orthorhombic Ga2InAs3 (Imm2), (100) facet, thickness t = 6.1 Å
functional: HSE06@PBE
ionization potential: 5.29 eV